DFT results

crystal	space group	system	theory	remark	result
Pb2Ge2Se3Te3	Cm	-	rVV10	-	a-axis length 19.64 Å; cell length b 4.207 Å; lattice constant c 7.390 Å; volumetric mass density 6.612 g/cc; mean nearest-neighbour (NN) spacing 2.829 Å; conventional unit-cell parameter β 104.0 degrees
LaYAl2O6	R32, no. 155	+1.5% biaxial strain in the (10-10) plane	MACE-MPA-0 (machine-learned potential)	doubtful: the cells may differ in a second way, such as a distortion that only some of them made, so their differences needn't come from the stated change	energy difference ΔE with respect to the unstrained lattice 4.194 meV per atom; ⟨σ_∥⟩ (tension positive) 4.844 GPa
CsCrP2Te7	C2, no. 5	-2% uniaxial strain along [100]	PBE	-	net magnetization 0.27 μB per atom
Cd4HgSe5	I-4m2, no. 119	+1% biaxial strain in the (100) plane	HSE06	-	computed bandgap 1.05 eV
β-platinous iodide	-	+4.5% shear strain between [100] and [010]	rev-vdW-DF2	-	mean nearest-neighbour (NN) spacing 2.625 Å; shortest I–neighbor distance in the first coordination shell 2.613 Å; longest I–neighbour distance in the first coordination sphere 2.667 Å
Sn3SiGe4	P-43m, no. 215	+0.8% biaxial strain in the (001) plane	PBE	-	density of states within about 0.2 eV of the Fermi energy 0.038 states/eV per atom; energy difference ΔE with respect to the unstrained lattice 0.880 meV per atom; ⟨σ_∥⟩ (tension positive) 0.699 GPa
Ti2CN	R-3m	+1.6% uniaxial strain along [0001]	PET-MAD-S 1.6 (machine-learned potential)	-	energy difference ΔE with respect to the unstrained lattice 2.898 meV per atom; σ_uniaxial (tensile > 0) 5.953 GPa
MoReSe4	-	two-dimensional crystal, on the lattice of MoReS4	r²SCAN	-	density of states within about 0.2 eV of the Fermi energy 0.361 states/eV per atom